In$_{2}$MnS$_{2}$Se$_{2}$ in C2, neutral manganese on the indium site (site 1 of 2), periodic cell with 35 atoms
functional: DFT-r2SCAN
theoretical maximum gap around the Fermi energy: 1.259 eV
theoretical HOMO-LUMO gap: 0.000 eV

GeSiC3 in Cm, neutral C vacancy (next to 3 C), 50-atom cell
functional: DFT-HSE06
density of states N(E) averaged over approximately E$_{F}$ ± 0.4 eV: 0.106 states/eV per atom

palladium nickel germanide Pd$_{3}$Ni$_{4}$Ge$_{4}$ in Imm2, silicon substitutional on germanium (9-fold site), on 1 of 12 sublattice sites
functional: DFT-PBEsol
density of states N(E) averaged over approximately E$_{F}$ ± 0.4 eV: 0.427 states/eV per atom

1T-NbS$_{2}$
functional: HSEsol
density of states N(E) averaged over approximately E$_{F}$ ± 0.4 eV: 0.443 states/eV per atom